formula, symmetry, case, functional, remark, result
trigonal AgCu4Ni, #164, "(11-20) slab, film 7.8 angstroms in thickness", HSE06 hybrid DFT, doubtful, vacuum work function 4.14 eV
monoclinic GeO4Ti, #14, "(001) slab, film 9.8 angstroms in thickness", PBEsol+U, -, ionization energy 6.78 eV
tetragonal Ge2InLa2, #127, -, r²SCAN+SOC, -, density of electronic states g(E) within roughly 0.4 eV on either side of the Fermi level 0.439 states/eV per atom
trigonal Cd7HgSe7Te, #156, -, r2SCAN meta-GGA, -, length of lattice vector a 4.382 Å; length of lattice vector c 28.59 Å
monoclinic CoC4N2H8O4, #12, "isolated sheet, 1 monolayer", HSE06+D3, -, largest single-site spin moment (m_max) 2.722 μ_B
Ba2InSbO6, Fm-3m, "Ge substituting for In, 1 in 4", HSE06 hybrid DFT, -, theoretical maximum bandgap in the neighbourhood of the Fermi energy 1.691 eV; theoretical HOMO-LUMO energy gap ΔE_HL 0.000 eV
tetragonal Ag3Zr4, #139, "(100) slab, film 5.0 angstroms in thickness", HSE06 hybrid DFT, -, theoretical electronic band gap 0.00 eV
CuAlO2, Cmcm, -, r2SCAN meta-GGA, -, CBM effective mass 0.72 m0
tetragonal Al3Ir, #136, "Pt replacing Ir (PtIr), 1 in every 8 substituted", r2SCAN meta-GGA, -, substitutional energy 0.49 eV
In2SeS, P3m1, -, r²SCAN+D3(BJ), -, theoretical maximum bandgap in the neighbourhood of the Fermi energy 0.936 eV; theoretical HOMO-LUMO energy gap ΔE_HL 0.936 eV
tetragonal AgSr8, #139, "(001) slab, film 4.4 angstroms in thickness", WC, doubtful, density of electronic states g(E) within roughly 0.2 eV on either side of the Fermi level 0.747 states/eV per atom
ScFeSi, P4/nmm, "(100) surface, 7.8 Å film", HSE06 hybrid DFT, doubtful, vacuum work function 3.83 eV